Calculated properties

Compound  Space group  Case  Functional  Remark  Result
alpha-Al2O3  R-3c  Ga on Al's site next to interstitial H, charge 0, spin 1/2, about C3 symmetry, nucleus: O with 3 Al at 1.85 to 1.95 Å, 1 Ga at 1.93 Å and 1 H at 2.07 Å, 2.07 Å from the atom with the most spin, mean of 3 alike  DD-PBE0 on HSE06 geometries  this charge is never the stable one  ¹⁷O isotropic hyperfine coupling constant -42.9 MHz; anisotropic ¹⁷O hyperfine coupling constant b (A∥ = a + 2b) -11.3 MHz; ¹⁷O quadrupole coupling constant 2.62 MHz; integrated spin magnetization in the atom's Voronoi volume 0.060 electrons
solid Hf(C16H34N2O2)2 (C16H34N2O2 has SMILES CN(CCN(C)CC([O-])C(C)(C)C)CC([O-])C(C)(C)C)  -  hypothetical molecular crystal built by substitution in the Zr analogue's structure, P-1, 2 f.u. in the primitive cell, crystallographic disorder replaced by an ordered arrangement  rev-vdW-DF2  -  mass density 1.399 g/cm^3
MgO  Fm-3m  B on Mg's site next to a vacancy of O, charge 0, spin 1/2, about Cs symmetry, nucleus: B with 2 O at 1.50 Å and 3 Mg at 2.48 to 2.51 Å, part of the defect and with the most spin  HSE06  -  nuclear quadrupole coupling constant of ¹¹B -1.67 MHz; nuclear quadrupole coupling asymmetry η 0.83; integrated spin magnetization in the atom's Voronoi volume 0.500 electrons; integrated s spin density inside the atomic PAW sphere 0.116 electrons; p-projected spin magnetization within the atom's PAW sphere 0.190 electrons
luzonite Ga0.75Al0.25As  #215  Pt-on-Al substitution (Pt(Al)), ordered phase of the alloy  r2SCAN  this charge state isn't settled  closest platinum–arsenic distance, charge state +1 2.40 Å; off-centre displacement of the Pt atom at charge +1 0.20 Å; closest platinum–arsenic distance, charge state 0 2.41 Å; off-centre displacement of the Pt atom at charge 0 0.18 Å; closest platinum–arsenic distance, charge state -1 2.42 Å; off-centre displacement of the Pt atom at charge -1 0.00 Å
monoclinic hafnium(IV) oxide  -  pair made of interstitial Li and an In-on-Hf substitution (Li(i)–In(Hf)), charge +1, spin 1/2, about C1 symmetry, nucleus: Hf with 7 O at 2.05 to 2.24 Å, 3.56 Å from the atom with the most spin  HSE06  -  integrated spin magnetization in the atom's Voronoi volume -0.006 electrons; integrated d spin density inside the atomic PAW sphere -0.006 electrons
uncovered (0001) face of titanium  -  surface Ti atom (bonded to 9 Ti, and to C and O of the adsorbate; level with the adsorbate-free surface's top heavy atom; one of 3 alike) beside the adsorbed product of the step CoCp(CO)2 → Co(C5H5)(CO)* + CO*, adsorption density 0.84 nm⁻²  r2SCAN ΔSCF on r2SCAN+rVV10 geometries  its lab check passed, but had no case like this; the product may have lower forms  Ti 2p3/2 BE (vs. EF, one-point calibration to experiment) 453.77 eV; EB(Ti 2p3/2) − EB(substrate Ti 2p3/2) 0.04 eV; Ti 2p3/2 initial-state shift vs. the substrate line 0.12 eV; Ti 2p3/2 core-level shift from the substrate line (final-state part only) -0.08 eV
titanium diboride (TiB2)  #191  Ge-on-Ti substitution (Ge(Ti))  optB86b-vdW on r2SCAN geometries  not checked against measurements; may not be converged with the cell's size  defect formation energy of dissolved Ge, chemical potentials fixed by bulk Ge and bulk Ti 7.10 eV
monoclinic zirconium(IV) oxide  -  pair made of a missing O atom and a Sc-on-Zr substitution (v(O)–Sc(Zr)), charge 0, spin 1/2, on the O site with 3 Zr at a mean 2.09 Å, about C1 symmetry, nucleus: Zr with 6 O at 2.04 to 2.26 Å, 3.45 Å from the atom with the most spin  DD-PBE0 on HSE06 geometries  hardly checked against measurements for such a metal; much of the isotropic part may be the PAW potential's error; the isotropic part is numerically unsure by about 3 MHz; the orbital term is left out, and may be large; the isotropic part lacks core polarization  isotropic hyperfine parameter a for zirconium-91 -37.4 MHz
OH/H-terminated Ge(100)-(2×1) (one of each per dimer, all OH on the same side of the dimer row)  -  surface Ge atom (bonded to 3 Ge, and to C of the adsorbate; 1.6 Å below the adsorbate-free surface's top heavy atom) beside reacted InMe3 (split into C2H6In (on O) and CH3 (on Ge)), adsorption density 0.78 nm⁻²  HSE06 ΔSCF on r2SCAN+rVV10 geometries  its lab check passed, but had no case like this; a 3p hole stands in for the 3d one; other products may be lower  Ge 3d5/2 binding energy (referenced to the vacuum level of the adsorbate-free surface, calibrated to one measured line) 34.10 eV; EB(Ge 3d5/2) − EB(substrate Ge 3d5/2) 0.15 eV
bond scission in CHOH* to give CH* and OH* on Ir(111) with a pre-existing CH3C adlayer of density 5.8 nm⁻²  -  slab cell with a surface area of 1.03 nm²  harmonic transition-state theory on optB88-vdW//rev-vdW-DF2  the same calculation in rev-vdW-DF2 missed its lab check on clean surfaces' barriers  log10 of the rate constant of the forward reaction in s⁻¹ at 200 °C 6.6; log10 of the rate constant of the forward reaction in s⁻¹ at 300 °C 7.7; log10 of the rate constant of the forward reaction in s⁻¹ at 400 °C 8.5; log10 of the backward rate constant in site⁻¹ s⁻¹ at 300 °C and unit coverages 5.7
InAlP2:Si (space group P-4m2) with Si substituting 3.12% of P, [Si_P] = 6.8×10²⁰ cm⁻³  -  long-range-ordered alloy, regularly spaced neutral dopants, constrained to the pristine r2SCAN cell  r2SCAN  not checked against measurements  average linear lattice strain if the cell were allowed to relax 0.127 %; fractional change in the c lattice constant if the supercell were relaxed 0.465 %; strain normal to the c axis if the cell were allowed to relax -0.042 %; solute lattice expansion coefficient (linear strain per solute number density) 1.87 Å^3; calculated lattice-strain contribution to the doping-induced band gap change -0.011 eV
amorphous SiO2 (1.4 free OH nm⁻²)  -  one impact of a neutral 25 eV Kr atom, 0 K slab, normal-incidence trajectory whose line lies 0.34 Å from O 0.6 Å under the top and 1.46 Å from Si 1.2 Å under the top, taken at the projectile's force maximum  r2SCAN  not checked against measurements; one trajectory, not a mean; a learned potential made the glass  potential energy referenced to the undisturbed surface and a distant projectile 6.01 eV
interstitial H atom close to the interface between SiO2 and 4H-SiC(1-100)  -  1.8 Å into the amorphous SiO2 from interface 2, bonded to 1 O at charge +1, bonded to 1 C at charge -1, Fermi level at the VBM of 4H-SiC, against H2 molecules  HSE06  one site in one model; not checked against measurements  ΔHf (q = +1) -0.95 eV
zinc-blende GaSb  F-43m  S on Sb's site, charge +1  PBEsol  the host's gap nearly or wholly closes in this functional  direction-independent on-site spring constant k of sulfur 5.1 eV/Å²
hydroxylated wurtzite ZnO(0001) surface with 5.6 OH per nm² in bridge sites  -  C atom (in C5H13InNO; bonded to 3 H and N; one of 2 alike) of the adsorbed product of the step O-InMe(dmp)* + H2O → O-In(OH)(dmp)* + CH4 (earlier: InMe2(dmp) binds at O-H and loses Me as CH4; dmp = 3-dimethylaminopropyl), adsorption density 0.92 nm⁻²  r2SCAN ΔSCF on r2SCAN+rVV10 geometries  not checked against measurements; the slab has an unscreened polarization field; the product may have lower forms  core-level C 1s binding-energy shift (relative to C bonded to 3 H and N in gaseous InMe2(dmp)) -2.35 eV; initial-state part of the C 1s shift (relative to C bonded to 3 H and N in gaseous InMe2(dmp)) -1.25 eV; final-state (screening) part of the C 1s shift (relative to C bonded to 3 H and N in gaseous InMe2(dmp)) -1.10 eV
(NH2 + H)/AlN(10-10) at full coverage (one NH2 atop each surface Al, one H atop each surface N)  -  band of the Al-N stretch of NH2 bonded to Al (the higher in wavenumber of 2 such; one mode per cell) at the reacting site before the step N-H* + HfCl4 → N-HfCl3* + HCl, 0.9 nm² per periodic cell  r2SCAN+rVV10  less sure, as it couples to atoms that were held  harmonic vibrational wavenumber ν̃ 764 1/cm; harmonic frequency with H replaced by D 720 1/cm